Simulation summary

r2SCAN run on Ag6S2F3 (P-1, #2) finished: density of states at the Fermi level = 0.35 per eV per atom
r2SCAN run on hafnium diarsenide (HfAs2) (P4/nmm, #129) finished: density of states at the Fermi level = 0.34 per eV per atom
r2SCAN run on Sn7Nb10 (P-31m, #162) finished: density of states at the Fermi level = 0.67 per eV per atom
r2SCAN run on Ru5PtGa6 (Immm) finished: density of states at the Fermi level = 0.50 per eV per atom
r2SCAN run on Pd3MnCa2Sb4 (P-4m2, #115) finished: density of states at the Fermi level = 0.38 per eV per atom
r2SCAN run on Al4RuCaSi2 (P4/mmm, #123) finished: density of states at the Fermi level = 0.25 per eV per atom
r2SCAN run on ZnPt2Mo (P4/mmm, #123) finished: density of states at the Fermi level = 0.48 per eV per atom
r2SCAN run on Rh3MnSr2As4 (P-4m2, #115) finished: density of states at the Fermi level = 0.54 per eV per atom
r2SCAN run on CuPt5Mg6 (P2/m, #10) finished: density of states at the Fermi level = 0.22 per eV per atom
r2SCAN run on ZnHf2Si (P21/m, #11) finished: density of states at the Fermi level = 0.50 per eV per atom
r2SCAN run on SnGaAg (P4/nmm, #129) finished: density of states at the Fermi level = 0.36 per eV per atom
r2SCAN run on Hf3CP (Cmcm, #63) finished: density of states at the Fermi level = 0.34 per eV per atom
r2SCAN run on Sn2ScLa3 (Immm, #71) finished: density of states at the Fermi level = 0.71 per eV per atom
r2SCAN run on Pt5ZrSb (P4/mmm, #123) finished: density of states at the Fermi level = 0.45 per eV per atom
r2SCAN+rVV10 run on 3R graphite (carbon) finished: density of states at the Fermi level = 0.002 per eV per atom
r2SCAN run on MnHoB4 (Pbam, #55) finished: density of states at the Fermi level = 0.29 per eV per atom
r2SCAN run on Pd6YCa5 (Cmmm, #65) finished: density of states at the Fermi level = 0.26 per eV per atom
r2SCAN run on Ti3Ir2Pt (P4/mmm) finished: density of states at the Fermi level = 0.72 per eV per atom
r2SCAN+rVV10 run on UCaNa2Te4 (P2/m, #10) finished: density of states at the Fermi level = 0.27 per eV per atom
r2SCAN run on CuBa2GeSi2 (Fmmm, #69) finished: density of states at the Fermi level = 0.16 per eV per atom
r2SCAN run on SnRu6Ta5 (P2/m, #10) finished: density of states at the Fermi level = 0.54 per eV per atom
r2SCAN run on AlCu2La2 (C2/c, #15) finished: density of states at the Fermi level = 0.67 per eV per atom
r2SCAN run on Sc4Sb3P (Cmmm, #65) finished: density of states at the Fermi level = 0.15 per eV per atom
r2SCAN+rVV10 run on NbMnS4 (C2/m, #12) finished: density of states at the Fermi level = 0.32 per eV per atom